First-principles data

crystal, space group, functional, remark, result
TiSn3S8, P2/m, LDA, doubtful: it includes the strain energy of another functional's geometry, formation energy from the elements -0.7 eV per atom
Hg3Zn4Se7, I-4m2, Stillinger-Weber (force field), -, incompressibility 59 GPa